First-principles data

formula	symmetry	system	lab value	functional	remark	result
Sc$_3$Ni$_3$Al	Cmcm	(114) face, without spin polarization	-	r2SCAN	-	surface energy 1.60 J m-2
Zr3Si2	P4/mbm	-	-	the RPA on formation and cohesion (on r2SCAN's orbitals)	-	RPA cohesive energy 6.24 eV atom⁻¹
Ge(SeO3)2	P21/c	(001) surface	-	r2SCAN	-	surface energy 0.70 J m-2
Pt$_2$V$_8$O$_{15}$	C2/c	(10-2) face	-	r2SCAN	-	surface energy 1.14 J m-2
Co$_6$Si$_2$B	P-62m	-	-	r2SCAN	-	net magnetic moment μ 0.00 μ_B/atom
NaYCl$_4$	P-1	-	-	r2SCAN+rVV10	-	formation energy from the elements -2.52 eV atom⁻¹
Li4CaSb2	R-3m	-	-	r2SCAN+rVV10	-	cell volume per atom 21.6 Å3/atom
Cs2B6H6	Fm-3m	-	-	HSE06	-	calculated minimum direct band gap 5.34 eV
half-Heusler ScPdBi	-	(100) face	-	r2SCAN	may be polar	surface energy 1.19 J m-2
Pt2Sc2O7	Fd-3m	-	-	r2SCAN	-	bulk modulus B 226 GPa
ScPtGa	Pnma	-	-	r2SCAN	-	net magnetic moment μ 0.00 μ_B/atom
Sc$_5$Bi$_3$	Pnma	-	-	r2SCAN	-	bulk modulus B 69 GPa
LiPbCl$_3$	R3c	(02-21) face	-	r2SCAN+rVV10	-	surface energy 0.35 J m-2
germanium monosulfide	Cmcm	-	GeS (Pnma): cohesive energy 715 kJ/mol (heats of formation)	AFQMC on cohesion (with the RPA's size correction)	-	AFQMC atomization energy per atom 3.663 eV atom⁻¹; relative correlation contribution to the cohesive energy 58 %
MnFeSn$_4$	I422	-	-	r2SCAN	-	calculated E$_{gap}$ 0.00 eV
Sc5Te3	P63/mcm	-	-	r2SCAN	-	net magnetic moment μ 0.00 μ_B/atom
zinc-blende gallium phosphide	F-43m	-	bulk modulus 88.3 GPa	r2SCAN+rVV10	-	bulk modulus B 90 GPa
Zr$_4$AlC$_3$	P6$_3$/mmc	-	-	the RPA on the bulk modulus (on r2SCAN's orbitals)	-	RPA bulk modulus 167 GPa
VMn$_3$P$_4$	Pm	-	-	r2SCAN	-	cell volume per atom 13.3 Å3/atom
In$_5$Se$_6$	C2/m	-	-	r2SCAN+rVV10	-	cell volume per atom 25.1 Å3/atom
FeNiAs	Pm	-	-	r2SCAN	-	bulk modulus B 140 GPa
Sc$_3$AlO$_6$	R-3	-	-	diffusion Monte Carlo on cohesion (with LDA's fixed nodes)	-	cohesive energy E$_{coh}$ from diffusion quantum Monte Carlo 6.91 eV atom⁻¹
Rb2CrSe3	C2/c	-	-	r2SCAN	-	frozen-geometry energy gain of ferromagnetic over antiparallel order 1.8 meV per magnetic atom; shift in FM stabilisation energy relative to antiparallel order for each 1% of volume expansion -0.03 meV per magnetic atom; moment magnitude with parallel spin alignment relative to that with antiparallel alignment 1.00; relative volume difference between parallel and antiparallel spin alignments (parallel minus antiparallel) -0.01 %
calcium polonide	Fm-3m	-	-	G0W0 from r2SCAN	-	calculated smallest vertical QP gap minus fundamental QP gap (G₀W₀ without e–h interaction) 0.15 eV